Calculated properties

Crystal; Symmetry; Case; Functional; Result
Ti6In2Se; Fm-3m; -; PBEsol; "Poisson's ratio (Voigt–Reuss–Hill average) 0.318; polycrystalline P-wave velocity 5.324 km s⁻¹; S-wave velocity of the polycrystalline material 2.751 km s⁻¹; Θ_D (elastic) 347.8 K"
galena (PbS); Fm-3m; Cu substitutional on Pb, x_Cu = 6.25%; r²SCAN+rVV10; "a 5.909 Å; mean dopant–neighbour distance over the 6 closest atoms 2.790 Å; relative change in volume per atom -1.650 %"
Pt3B; P2221; -; HSE06; N(E) within ~0.4 eV of E_F 0.347 states/eV per atom
Rb2Sn2O3; R-3m; Bi substituting for Sn, 25% Bi; r2SCAN; "a 6.117 Å; unit-cell edge length c 14.93 Å; mean dopant–neighbour distance over the 3 closest atoms 2.142 Å; relative change in volume per atom -1.183 %"